AlAs2Ga2P (space group #119) by BEEF-vdW (remark: without LO-TO splitting) → highest zone-center phonon 376 cm⁻¹
S4ScY3 (space group #221) by mBEEF → volume 20.5 Å³ per atom
Zn5Se2Te3 (space group R3m) by r2SCAN-L (remark: doubtful: it includes the strain energy of another functional's geometry) → formation energy -0.62 eV per atom
AgAl2IS3 (space group #8) by TASK → computed band gap 3.52 eV
CsH4K3O4 (space group #1) by PBEsol (remark: doubtful: it relaxed to a cell whose proportions differ from the given one's by over 8%) → bulk modulus 26 GPa
Cd2Ir3MgRu3Ti3 (space group #44) by optB88-vdW (remark: doubtful: it includes the strain energy of another functional's geometry) → energy of mixing from MgTiRuIr and CdTiRuIr in the F-43m structure -4.672 meV/atom
Br6In2Zr (space group #164) by r2SCAN+rVV10 (remark: doubtful) → density 4.602 g/cm³
Au2BaSeSiTe3 (space group #1) by TASK → electron effective mass 0.45 electron masses
CsF5Sr2 (space group #139) by rev-vdW-DF2 (remark: doubtful) → hole mass (harmonic mean over directions) 3.435 m_e
HfGe (space group P63/mmc), started as wurtzite by r2SCAN → formation energy -0.33 eV per atom
PdPt3 (space group #65) by HSE06 → computed band gap 0.00 eV
MgSc2Zn (space group P4mm) by r2SCAN+SOC → volume 21.1 Å³ per atom
Al4AsPSb2 (space group #8) by PBEsol → longitudinal speed of sound in a polycrystal 5.376 km/s, transverse speed of sound in a polycrystal 3.014 km/s, elastic Debye temperature 340.5 K
AsBCa3O3 (space group #194) by r2SCAN → volume 16.9 Å³ per atom
CuGa5Y (space group #123) by HSE06 → computed band gap 0.00 eV
MoPt2Se4Te2 (space group #12) by PBEsol (remark: doubtful: it includes the strain energy of another functional's geometry) → formation energy -0.17 eV per atom
MgSc2Se2Te2 (space group #1), in the unit cell of MgGa2Se2Te2 by PBEsol → lowest optical phonon at the zone centre (negative if imaginary) 46.93 cm⁻¹, mean electronic relative permittivity 7.639, long-wavelength refractive index (mean over directions) 2.764
MoRu7 (space group #42) by r2SCAN → lattice constant a 5.439 Å, lattice constant b 8.583 Å, lattice constant c 9.408 Å, density 12.15 g/cm³, mean distance to the nearest neighbour 2.651 Å
Y4Zr4Pb3Sb (space group I4mm) by HSE12s → computed band gap 0.00 eV
LaPd2Y (space group #225), in the unit cell of LaYAg2 by MS-B86bl → density of states within about 0.2 eV of the Fermi level 0.690 states/eV per atom, mean Fermi velocity 5.777 10⁵ m/s
HBr phase III (space group Cmc21) by SCAN0 → computed smallest direct gap 7.024 eV
Hf2TaSe3Te3 (space group P3m1) by HSE06+D3(BJ) → density of states within about 0.2 eV of the Fermi level 0.330 states/eV per atom
CuZn2Zr (space group #216) by PET-OMAD-S (machine-learned potential) → volume 14.9 Å³ per atom
NbSe6SnZr (space group #146) by BEEF-vdW → volume 28.2 Å³ per atom
AlIrLiTa (space group #216) by LDA (VWN) → hole mass (harmonic mean over directions) 0.263 m_e
PbBrI (space group R-3m), +1% biaxial strain in the (0001) plane by LDA → volume 35.9 Å³ per atom
PtTi2V (space group #123), in the unit cell of Hf2VPt by rev-vdW-DF2 → computed band gap 0.00 eV
ScAg5Si (space group P4/mmm) by r2SCAN → resistivity from phonons at 300 K (in the basal plane) 21.70 μΩ cm, resistivity from phonons at 300 K (along c) 24.98 μΩ cm, electron-phonon coupling constant λ 0.524, electrons' mean free path at 300 K 5.500 nm
Mo5V (space group #65) by PBEsol+DMFT → largest lasting moment of a d shell in the paramagnet 0.135 μB, largest instantaneous moment of a d shell 1.826 μB, mass enhancement of the quasiparticles 1.130
GaMgScZn (space group #47) by r2SCAN → density of states within about 0.2 eV of the Fermi level 0.337 states/eV per atom, mean Fermi velocity 7.157 10⁵ m/s
AlGaYZn2 (space group #44) by PBEsol → phonon-limited resistivity at 300 K 12.0 μΩ cm
Ir3Ni2PdSc6 (space group #65) by HSE06 → density of states within about 0.4 eV of the Fermi level 0.387 states/eV per atom, energy of mixing from Sc2IrPd and Sc2IrNi in the P4/mmm structure 8.232 meV/atom